Calculated properties

Q: What does LC-ωPBE-D3(BJ)/SMD//B3LYP-D4 give for the aqueous oxidation of the Si-H bond of Si(OH)3-H by H2O2 with F⁻ (3 further explicit waters, etchant at 1 mol/L, its parts already together, an alternative to the lowest path found, multistep oxidation) (remark: this method missed its lab check)?
A: The overall free-energy barrier ΔG‡ (25 °C, largest climb from the reactants or any earlier minimum) is 127.6 kJ/mol.

Q: What does ωB97M-V/C-PCM//B3LYP-D4 give for the cleavage of the In–O bond by aqueous HF$_{2}$⁻ in the InCl$_{2}$(H$_{2}$O)-OIn(OH)$_{2}$(H$_{2}$O) cluster model of In$_{2}$O$_{3}$ (microsolvated by 3 additional H2O, etchant at 1 M, associative route (new group binds the metal first), not the lowest identified) (remark: this method missed its lab check; the metal has fewer neighbors than in many solids, so may react far more easily than its film; the metal may hold too few waters; ωB97M-V's barriers on metals are below measured ones; forms with a further bridge, which can be much lower, were left out)?
A: The overall free-energy barrier ΔG‡ (25 °C, largest climb from the reactants or any earlier minimum) is 52.9 kJ/mol.